Computed values

RPBE on rescaled r²SCAN geometries run on hexagonal Ru in P63/mmc, No. 194, Al_Ru-N_i pair, 1.99 Å pair in a 96-site cell, 2 host atoms common to both first shells, N–Ru coordination number 5 (remark: not checked against measurements; the interaction reaches far, so further shells and periodic images may matter) finished: binding energy Eb (positive values indicate an attractive interaction) = 0.350 eV
harmonic transition-state theory on RPBE//rev-vdW-DF2 run on reaction Si3H8* → SiH3SiH2SiH2* + H* on Si-terminated C54-TiSi2(111) precovered with 3.9 (Cp) per nm², 1.82 nm² surface supercell (remark: it may split as it lands; the layer has a lower arrangement that the search missed; the barrier may be too high, as the path starts above the reactants' lowest state; the barrier may be too low, as DFT didn't follow the whole path; the reactant is unbound in this method, so this means little) finished: log10(kf/s⁻¹) at 200 °C = -16.3, log10(kf/s⁻¹) at 300 °C = -11.4, log10(kf/s⁻¹) at 400 °C = -8.0